Simulation summary

DFT-PBEsol gives MgPt2In (I4/mmm) a lowest optical phonon at the zone centre (negative if imaginary) of 82.44 cm⁻¹.
DFT-r2SCAN gives ZnCoZr (Cmcm) (-0.8% [001] uniaxial strain) a lowest optical phonon at the zone centre (negative if imaginary) of 132.6 cm⁻¹.